tetragonal aluminium monoxycarbide (No. 122)
functional: r²SCAN
remark: signs depend on the cell's orientation
r41: -0.60 pm/V
r63: -0.43 pm/V

monoclinic Ag2BaSiSe2S2 (No. 5)
functional: r2SCAN+rVV10
RMS atomic displacement (S, a axis, 298 K): 0.112 Å
u_rms(S) along b at 298 K: 0.110 Å
√⟨u_c²⟩ of S at 298 K: 0.106 Å

tetragonal AlFeV (No. 107)
functional: r²SCAN
E_hull: 97 meV atom⁻¹

triclinic Fe2LiBr8 (No. 2)
functional: r2SCAN+U+rVV10
net spin moment: 0.00 μB per atom